Task: estimate the DFT-PBEsol result for O incorporated on the N sublattice in N6Sc8Zr [R-3] (5.56% O) (remark: doubtful: the average over energy may be far from the value at the Fermi level itself, and can even change the other way).
Answer: near-Fermi-level density of states (DOS, window half-width ≈ 0.4 eV) 0.371 states/eV per atom

Q: What does DFT-HSE06 give for a thin film exposing the (10-11) face of BiF6Fr2 (about 8 Å thick (on the ordered crystal's own axes), with Cl for the outermost F)?
A: The calculated Eg is 0.00 eV.

Q: What does DFT-r2SCAN give for CrRh2 [Cmcm]?
A: The near-Fermi-level density of states (DOS, window half-width ≈ 0.2 eV) is 0.852 states/eV per atom.

Task: estimate the DFT-HSE06 result for a neutral Sb monovacancy (site 1 of 2) in In2PSb [P-3m1] (36-atom cell).
Answer: near-Fermi-level density of states (DOS, window half-width ≈ 0.4 eV) 0.323 states/eV per atom

Task: estimate the r2SCAN+rVV10 result for Cr incorporated on the Ti sublattice in GePdTi [P31m] (1 in 9).
Answer: near-Fermi-level density of states (DOS, window half-width ≈ 0.4 eV) 0.599 states/eV per atom, spin polarization near the Fermi level 5.59 %, total spin magnetic moment of the cell 1.948 μ_B and largest on-site spin moment 3.564 μ_B

Task: estimate the DFT-HSE06 result for O3SbSr [C2/m].
Answer: directionally averaged hole effective mass (harmonic mean) 0.785 m₀

Q: What does DFT-r2SCAN give for a neutral Mo-on-W antisite defect (next to 6 Nb and 2 W) in Mo2Nb3W3 [R-3m] (32-atom cell)?
A: The mean radial displacement of the defect's first coordination shell (positive outward) is -0.005 Å and the max. displacement of host atoms is 0.007 Å.

Q: What does DFT-r2SCAN give for the (10-10) surface plane of CMn2Zn [P6_3/mmc] (4.9 Å film)?
A: The net magnetization is 1.58 μB/atom.

Q: What does DFT (LDA) give for In substituting for Ge (next to 2 Ge, 3 Si, 3 Ti and 2 Zr) in ZrTi3Ge3Si5 [P2] (1 in 9)?
A: The near-Fermi-level density of states (DOS, window half-width ≈ 0.4 eV) is 0.416 states/eV per atom.

Task: estimate the vdW-DF3-opt1 result for Al8MoPt4TaTi2 [Fmm2].
Answer: near-Fermi-level density of states (DOS, window half-width ≈ 0.4 eV) 0.719 states/eV per atom

Q: What does optB88-vdW give for Hf6PtSn [Pm-3]?
A: The near-Fermi-level density of states (DOS, window half-width ≈ 0.4 eV) is 0.957 states/eV per atom.

Task: estimate the LAK result for SnGe2SiSe7S [P1] (remark: doubtful: it includes the strain energy of another functional's geometry).
Answer: mixing enthalpy with respect to P2 SnGe2SiSe8 and P2 SnGe2SiS8 -2.827 meV atom⁻¹